DFT results

With r2SCAN meta-GGA, we obtain for a Ba_Y center (site 1 of 3) in Y3ScO6 in R3 (1 in 9) a computed maximum gap around the Fermi energy of 4.767 eV and a computed gap between the highest occupied and lowest unoccupied levels of 0.000 eV.
With DFT-LDA, we obtain for a Tl_Ge center (site 1 of 2) in ScGe2SbTe5 in P3m1 (12.5% Tl) a computed maximum gap around the Fermi energy of 0.266 eV and a computed gap between the highest occupied and lowest unoccupied levels of 0.000 eV.
Calculations on a neutral Zr_Pb center (site 1 of 2) in Pb3ZrTi2O9 in Pmm2 (30-atom cell) with BLYP yield a computed maximum gap around the Fermi energy of 2.742 eV and a computed gap between the highest occupied and lowest unoccupied levels of 0.000 eV.
With HSEsol, we obtain for baddeleyite-type TiO2 in P21/c a computed maximum gap around the Fermi energy of 3.722 eV and a computed gap between the highest occupied and lowest unoccupied levels of 3.722 eV. In experiments on TiO2 (tetragonal), the band gap is 3.05 eV.